First-principles data

| crystal | space group | case | theory | result |
|---|---|---|---|---|
| ordered Mg<sub>0.6</sub>Zn<sub>0.4</sub>Se | I-4m2, No. 119 | - | r2SCAN+D3(BJ) | lowest optical phonon at the zone centre (negative if imaginary) 45.86 cm⁻¹; mean electronic relative permittivity 5.002; long-wavelength refractive index (mean over directions) 2.236; birefringence (extraordinary less ordinary index) -0.032 |
| Ga4PAs2Sb | Pmm2 | - | GFN1-xTB (tight binding) | lowest optical phonon at the zone centre (negative if imaginary) 38.24 cm⁻¹ |
| cesium iridium selenide (CsIrSe<sub>2</sub>) | P6<sub>3</sub>/mmc, No. 194 | on the lattice of CsIrS2 | SOGGA11 | lowest optical phonon at the zone centre (negative if imaginary) 39.86 cm⁻¹ |
| As1 Ba2 N1 Sr1 | P4/mmm, No. 123 | - | DFT-r2SCAN | lowest optical phonon at the zone centre (negative if imaginary) -68.10 cm⁻¹ |
| strontium telluride (SrTe) | P6<sub>3</sub>/mmc, No. 194 | at 4.5 GPa | DFT-r2SCAN | lowest optical phonon at the zone centre (negative if imaginary) 94.35 cm⁻¹ |
| Be4 Mg3 Se2 Te5 | R3m, No. 160 | - | DFT-r2SCAN | lowest optical phonon at the zone centre (negative if imaginary) 23.19 cm⁻¹ |
| lithium scandium niobium oxide (LiSc<sub>2</sub>NbO<sub>6</sub>) | R3, No. 146 | - | DFT-PBEsol | lowest optical phonon at the zone centre (negative if imaginary) 164.2 cm⁻¹; mean electronic relative permittivity 4.688; long-wavelength refractive index (mean over directions) 2.165; birefringence (extraordinary less ordinary index) -0.074 |
| hafnium platinum silicide (Hf<sub>2</sub>PtSi<sub>2</sub>) | Immm, No. 71 | - | vdW-DF2 | lowest optical phonon at the zone centre (negative if imaginary) 91.81 cm⁻¹ |
| chalcopyrite MgGeP<sub>2</sub> | - | +2% biaxial strain in the (100) plane, other dimensions held | DFT-HSE06 | lowest optical phonon at the zone centre (negative if imaginary) 119.7 cm⁻¹ |
| Na1 Sb1 Se2 | R-3m, No. 166 | +0.75% biaxial strain in the (11-20) plane | DFT-PBEsol | lowest optical phonon at the zone centre (negative if imaginary) 72.08 cm⁻¹ |
| TiNi2 | Cmcm | +2% uniaxial strain along [010] | SevenNet-0 (machine-learned potential) | lowest optical phonon at the zone centre (negative if imaginary) 125.5 cm⁻¹ |
| Ag3 Cu1 Se6 Si2 | P1, No. 1 | at 0.5 GPa | DFT-r2SCAN | lowest optical phonon at the zone centre (negative if imaginary) 24.81 cm⁻¹ |
| Sr2AsI | R-3m | - | CHGNet 0.3.0+D3(BJ) (machine-learned potential) | lowest optical phonon at the zone centre (negative if imaginary) 72.82 cm⁻¹ |
| H2 Hf1 Te1 | R-3m, No. 166 | on the lattice of HfSeH2 | rVV10 | lowest optical phonon at the zone centre (negative if imaginary) 48.55 cm⁻¹ |
| Mo1 S2 Se2 Ta1 | P-6m2, No. 187 | - | r2SCAN+D3(BJ) | lowest optical phonon at the zone centre (negative if imaginary) 22.80 cm⁻¹ |
| MnFe<sub>2</sub> intermetallic | Cmcm, No. 63 | +2.4% biaxial strain in the (100) plane, other dimensions held | DFT-PBEsol | lowest optical phonon at the zone centre (negative if imaginary) 158.2 cm⁻¹ |
| CaCuO2 | P4/mmm | +1% uniaxial strain along [100] | DFT-PBEsol | lowest optical phonon at the zone centre (negative if imaginary) 111.1 cm⁻¹ |
| ScAgGa intermetallic | P-6m2, No. 187 | - | DFT-HSE06 | lowest optical phonon at the zone centre (negative if imaginary) 94.51 cm⁻¹ |
| ordered MgS<sub>0.8</sub>Te<sub>0.2</sub> | I-4m2, No. 119 | - | DFT-PBEsol | lowest optical phonon at the zone centre (negative if imaginary) 47.55 cm⁻¹; mean electronic relative permittivity 4.541; long-wavelength refractive index (mean over directions) 2.131; birefringence (extraordinary less ordinary index) -0.004 |
| MoSi2-type Ti<sub>2</sub>Zn | I4/mmm, No. 139 | - | HISS | lowest optical phonon at the zone centre (negative if imaginary) 203.2 cm⁻¹ |
| titanium tantalum niobium carbide (Ti<sub>2</sub>TaNbC<sub>4</sub>) | Pmmm, No. 47 | - | PET-OMAD-S (machine-learned potential) | lowest optical phonon at the zone centre (negative if imaginary) 134.3 cm⁻¹ |
| W<sub>3</sub>Ta intermetallic | Ama2, No. 40 | - | EAM (force field) | lowest optical phonon at the zone centre (negative if imaginary) 89.49 cm⁻¹ |
| ordered Mg<sub>0.75</sub>Hg<sub>0.25</sub>S | Cmmm, No. 65 | +1.8% shear strain between [100] and [010] | DFT-PBEsol | lowest optical phonon at the zone centre (negative if imaginary) 12.71 cm⁻¹ |
| As4 Ge1 Si1 Zn2 | I-4, No. 82 | - | DFT-r2SCAN | lowest optical phonon at the zone centre (negative if imaginary) 77.94 cm⁻¹; mean lattice thermal conductivity at 300 K 19.29 W/(m K); lattice thermal conductivity across the c axis at 300 K 19.40 W/(m K); lattice thermal conductivity along the c axis at 300 K 19.07 W/(m K); mean lattice thermal conductivity at 300 K with a single isotope of each element 19.98 W/(m K) |